First-principles data

When Ca3CdAl6O12 in R3m is calculated with r2SCAN, the heat of formation is -3.04 eV/atom.
We ran PBEsol on MgBC in P63/mmc and found that its heat of formation is 0.01 eV/atom.
We ran r2SCAN on orthorhombic YScSi2H2 in Amm2, No. 38 and found that its heat of formation is -0.69 eV/atom.
When triclinic Cd(NO3)Br in P1, No. 1 is calculated with r2SCAN+rVV10, the heat of formation is -0.70 eV/atom.
When KCaBN2 in I4mm is calculated with r2SCAN, the heat of formation is -0.94 eV/atom.
When tetragonal Hf2Nb5Ag in P4/mmm, No. 123 is calculated with r2SCAN, the heat of formation is -0.01 eV/atom.
We ran PBE on Al4SiTe4 in I-4 and found that its heat of formation is -0.34 eV/atom.
When orthorhombic Zn3Te2I2 in Pmc21, No. 26 is calculated with r2SCAN+D4, the heat of formation is -0.61 eV/atom.
We ran r2SCAN+rVV10 on PtP2H2 in P21/c and found that its heat of formation is -0.39 eV/atom.
When tetragonal CeInNSe2 in P4/nmm, No. 129 is calculated with r2SCAN, the heat of formation is -1.27 eV/atom.
We ran r2SCAN on tetragonal Zn2(SO4)S in I-42d, No. 122 and found that its heat of formation is -1.37 eV/atom.
When orthorhombic SrNiZnSi in Cmcm, No. 63 is calculated with r2SCAN, the heat of formation is -0.43 eV/atom.